Calculated properties

An In atom (bonded to 6 O; 3.30 Å from the defect) at an O vacancy holding two H (charge 0; as two H on metals; the missing O was bonded to 2 In and 1 Zn; nearest metals In at 2.0 Å, In at 2.4 Å, Zn at 3.2 Å, Ga at 3.3 Å and Ga at 3.6 Å) in InGaZnO₄ (amorphous) was studied in r2SCAN meta-GGA (remark: not checked against measurements; a learned potential made the glass; with the core hole its sign may differ), where its initial-state indium 1s core-electron binding energy minus its mean value in the film without defects equals -0.17 eV and its In 1s BE shift (initial state only, same atom, defective minus pristine) equals -0.11 eV.